acac adlayer on Co/Si-terminated CoSi$_{2}$(110), 1.62 nm² cell, acac: acetylacetonate by rev-vdW-DF2 -> work function of the adsorbate-covered surface at 2.5 per nm² 3.96 eV, layer-averaged Bader charge of the adsorbates at a surface density of 2.5 nm⁻² -2.18 e, work function of the adsorbate-covered surface at 3.1 per nm² 3.33 eV, layer-averaged Bader charge of the adsorbates at a surface density of 3.1 nm⁻² -1.68 e, work function of the adsorbate-covered surface at 3.7 per nm² 2.98 eV, layer-averaged Bader charge of the adsorbates at a surface density of 3.7 nm⁻² -1.72 e
adlayer of CH on the Al-terminated (110) surface of Al$_{3}$Ti, surface cell area 1.4 nm² by rev-vdW-DF2 (remark: the surface itself rearranges; at best metastable in rev-vdW-DF2; may be far too high, as forms that rebuild the surface were set aside) -> work function of the adsorbate-covered surface at 9.3 per nm² 3.79 eV